Computed values

hexagonal antiperovskite Ba3SbN by r2SCAN+rVV10 => energy of formation -1.13 eV per atom
Yb8Cl17 [C2/c, #15] by r2SCAN => energy of formation -2.65 eV per atom
Cu2FeAsO6 [P1] by r2SCAN+U => energy of formation -1.17 eV per atom
NbCrSe4S [P2_1/m, #11] by r2SCAN+rVV10 => energy of formation -0.83 eV per atom
Co6Zr2C [Fm-3m, #225] by r2SCAN => energy of formation -0.15 eV per atom
Al12Rh4Sr3 [P6_3/mmc, #194] by r2SCAN => energy of formation -0.69 eV per atom
Hg2KCl5 [Cmcm, #63] by r2SCAN+rVV10 => energy of formation -1.13 eV per atom
Ag3Ca2Ge [Fmmm, #69] by r2SCAN => energy of formation -0.34 eV per atom